DFT results

crystal & system & method & remark & nuclear quadrupole coupling constant C_Q of ¹⁷O [MHz] \\
\hline
low-density a-InGaZnO4 (ρ = 5.24 g/cm³) & O atom (bonded to 1 In and 2 Ga; 3.19 Å from the defect) at interstitial H (charge -1; as H on metal; nearest metals Ga at 1.5 Å, Zn at 2.7 Å, Ga at 2.8 Å, Ga at 3.0 Å and In at 3.0 Å) & HSE06 on r2SCAN geometries & such values missed their lab check; a learned potential made the glass; usually not the lowest form at this charge & 3.84 \\